First-principles data

## zinc-blende ZnS, diffusion of zinc-site titanium via zinc vacancies, path: the lowest for long-range travel, charge 0
r2SCAN results
remark: a rival form or path lies close; not checked against measurements
lowest eigenvalue of the saddle-point elastic dipole tensor relative to the orientation-averaged ground state (positive for lattice expansion): -1.6 eV
intermediate principal value of the saddle-point elastic dipole tensor relative to the orientation-averaged ground state (positive = expansive): 3.4 eV
largest eigenvalue of ΔP<sub>ij</sub> = P<sub>ij</sub>(saddle) − ⟨P<sub>ij</sub>(ground state)⟩ averaged over orientations (positive for lattice expansion): 4.5 eV

## rhombohedral lanthanum aluminate in R-3c, diffusion of oxygen-site sulfur via oxygen vacancies, path: the lowest for long-range travel, charge +2
HSE06 results
remark: rough, as the host's stress is far from linear; a rival form or path lies close; an unconfirmed saddle; not checked against measurements
lowest eigenvalue of the saddle-point elastic dipole tensor relative to the orientation-averaged ground state (positive for lattice expansion): -13.6 eV
intermediate principal value of the saddle-point elastic dipole tensor relative to the orientation-averaged ground state (positive = expansive): 7.8 eV
largest eigenvalue of ΔP<sub>ij</sub> = P<sub>ij</sub>(saddle) − ⟨P<sub>ij</sub>(ground state)⟩ averaged over orientations (positive for lattice expansion): 14.1 eV